{"formula": "Cs₃RbAu₄O₄", "sg": "Imm2", "xc": "HSE06", "calculated VBM–CBM gap [eV]": 2.55}
{"formula": "fct iron platinum", "xc": "LDA", "calculated VBM–CBM gap [eV]": 0.00}
{"formula": "ScZrTe(001) surface", "sg": "P4/nmm", "case": "7.9 Å thick layer", "xc": "HISS", "calculated VBM–CBM gap [eV]": 0.00}
{"formula": "SrPdSb(100) surface", "sg": "I4₁md", "case": "9.0 Å thick layer", "xc": "PBEsol", "calculated VBM–CBM gap [eV]": 0.00}
{"formula": "Ca3Ga2Ge2", "sg": "Immm", "case": "(100) surface, 10.1 Å film", "xc": "GAM", "calculated VBM–CBM gap [eV]": 0.00}
{"formula": "Pd₂Se₃", "sg": "Cmcm", "case": "sheet, 3 monolayers", "xc": "HSEsol", "calculated VBM–CBM gap [eV]": 1.15}
{"formula": "Zr3TiS4Se4", "sg": "Cm", "xc": "PBEsol+DMFT", "calculated VBM–CBM gap [eV]": 0.42}
{"formula": "Ti₅NbRu₆(001) surface", "sg": "Immm", "case": "19.5 Å thick layer", "xc": "r2SCAN", "calculated VBM–CBM gap [eV]": 0.00}
{"formula": "YGaSe₂(112̄0) surface", "sg": "R3̄m", "case": "10.1 Å thick layer", "xc": "GLLB-SC", "calculated VBM–CBM gap [eV]": 1.47}
{"formula": "CaCoF₄(001) surface", "sg": "I4₁/a", "case": "10.9 Å thick layer", "xc": "PBEsol+DMFT", "remark": "doubtful: the differences between the cells may be largely numerical noise or rounding", "calculated VBM–CBM gap [eV]": 6.76}
{"formula": "ZnSi₂O₅", "sg": "Cmcm", "xc": "HSE06", "calculated VBM–CBM gap [eV]": 5.57}
{"formula": "IrNi5Zn6", "sg": "Cmmm", "case": "(010) surface, 6.1 Å film", "xc": "HSE12s", "calculated VBM–CBM gap [eV]": 0.00}
{"formula": "K₂NaLiPbO₄", "sg": "Cm", "xc": "HSE06", "calculated VBM–CBM gap [eV]": 2.74}
{"formula": "LiUN₂(001) surface", "sg": "I4₁/amd", "case": "11.0 Å thick layer", "xc": "PBEsol+SOC", "calculated VBM–CBM gap [eV]": 0.00}
{"formula": "Sn₂SSe₃", "sg": "Cm", "case": "sheet, 2 monolayers", "xc": "GW (G₀W₀@PBE)", "calculated VBM–CBM gap [eV]": 1.71}
{"formula": "TiPd₂Sn(100) surface", "sg": "I4/mmm", "case": "4.3 Å thick layer", "xc": "r2SCAN", "calculated VBM–CBM gap [eV]": 0.00}
{"formula": "SrPb₃Cu₂O₆", "sg": "C2", "xc": "HSE12", "remark": "doubtful: the cells may be in different spin or electronic states, so their differences needn't come from the stated change", "calculated VBM–CBM gap [eV]": 2.25}
{"formula": "Ga₄AlN₂As₃(112̄0) surface", "sg": "R3m", "case": "5.5 Å thick layer", "xc": "PBEsol", "calculated VBM–CBM gap [eV]": 0.62}
{"formula": "MnRu₂Sn", "sg": "Fm3̄m", "xc": "HSE06", "remark": "not the ground state", "calculated VBM–CBM gap [eV]": 0.00}
{"formula": "Cd₃Zn₂Se₂Te₃(100) surface", "sg": "Imm2", "case": "4.3 Å thick layer", "xc": "HSE06", "calculated VBM–CBM gap [eV]": 2.50}
{"formula": "Co₅Ni(101̄0) surface", "sg": "P6̄2m", "case": "3.7 Å thick layer", "xc": "HSE06", "calculated VBM–CBM gap [eV]": 0.00}
{"formula": "CoNiB2", "sg": "Pmc21", "xc": "r2SCAN+rVV10", "calculated VBM–CBM gap [eV]": 0.00}
{"formula": "In2Ga2P3As", "sg": "Cm", "case": "(010) surface, 8.1 Å film", "xc": "HSE06", "calculated VBM–CBM gap [eV]": 2.28}
{"formula": "Bi6Cu2SiGeSe14", "sg": "P3", "xc": "HSE12", "calculated VBM–CBM gap [eV]": 2.12}